First-principles data

- Sc6Sb5Se (C2/m), neutral Sc vacancy (VSc) (site 1 of 2), 36-atom supercell, referenced to the pure elements: r²SCAN (remark: doubtful) defect formation enthalpy ΔHf 2.97 eV
- Sr2CaP4 (Cc), neutral Ca self-interstitial (Ca_i), 28-atom supercell, referenced to the pure elements: LDA (remark: doubtful: it includes the strain energy of another functional's geometry) defect formation enthalpy ΔHf 0.63 eV